Computed values

formula; space group; system; functional; distance from the P atom to its nearest neighbour, Al (charge 0) [Å]; displacement of the P atom from the lattice site (charge 0) [Å]
Al8SbAs7; F-43m; P on Sb's site, an ordered alloy; DD-RSH-CAM; 2.38; 0.00